formula & space group & theory & result \\
\hline
Na$_2$YVF$_8$ & Cmmm & r²SCAN+U & electron effective mass for density of states calculations 27 m_e; conduction band effective density of states N$_c$ at 300 K 3.5e+21 cm^-3; spacing of the two lowest conduction bands in the spin channel of the CBM 1.94 eV; separation between E$_c$↑ and E$_c$↓ 1.27 eV; hole DOS effective mass 14 m_e; effective DOS N$_v$ (T = 300 K) 1.3e+21 cm^-3 \\
Pt$_3$Cu$_2$Au & Fddd & r2SCAN & avg. Im ε$_{inter}$ for λ from 800 to 2500 nm 67 \\
enargite-type Cu$_3$PSe$_4$ & - & r²SCAN shifted to the HSE06 gap & long-wavelength refractive index 3.22; high-frequency relative permittivity 10.4; real refractive index (589 nm) 3.48; static electronic birefringence 0.057; 589 nm birefringence 0.664; direct absorption onset at α = 1 μm⁻¹ 1.13 eV \\
BaNiSe$_2$ & P4/nmm & r2SCAN & G 22.6 GPa; modulus of elasticity 57.8 GPa; Poisson ratio (ν) 0.28; crystal density 5.84 g/cc; bulk modulus −V(∂P/∂V) 43.9 GPa; elastic anisotropy index Aᵁ 1.2 \\
Ba$_3$NpHf$_2$O$_9$ & P$\bar{3}$m1 & r2SCAN & energy separation to the next valence band of the same spin 0.00 eV \\
V12PdGe3 & Pmmm & r2SCAN & V–V nearest-neighbor distance 2.28 Å; NN V–Ge separation 2.63 Å; NN V–Pd separation 2.64 Å \\
Mg$_2$InGa$_6$ & Immm & r2SCAN & resistivity–mean free path product along the worst axis 20.0 ×10⁻¹⁶ Ω m² \\
ScPd$_6$Ga & Cmmm & r2SCAN & K$_0$ 163 GPa \\
CuV(PO$_4$)$_2$ & P2$_1$/m & r2SCAN & energy above the ground-state hull 35 meV atom⁻¹; E$_{coh}$ per atom 5.32 eV atom⁻¹; crystal density 3.75 g/cc \\
WNi6Pt2 & P-1 & r2SCAN & heat of formation -0.07 eV atom⁻¹ \\
MgMn$_2$F$_6$ & P4$_2$/mnm & r²SCAN+U & average QTAIM atomic volume of Mg 4.5 Å³; average QTAIM atomic volume of Mn 10.1 Å³; average QTAIM atomic volume of F 14.5 Å³ \\
Na$_4$P$_3$ & Cmcm & r2SCAN & DOS(E$_F$) 0.14 per eV per atom \\